First-principles data

## a-InGaZnO4 (low density, 5.53 g/cc), O atom (bonded to 1 In, 2 Ga and 1 Zn; to 1 In and 2 Ga without the defect; 3.12 Å from the defect) at interstitial H (charge +1; as a hydroxyl; nearest metals Zn at 2.6 Å, In at 2.7 Å, In at 2.8 Å, Ga at 3.2 Å and Ga at 3.2 Å)
r2SCAN results
remark: such values missed their lab check; a learned potential made the glass; includes a lasting rearrangement of the glass
¹⁷O quadrupole coupling constant (C_Q): 4.51 MHz
quadrupole asymmetry parameter η: 0.66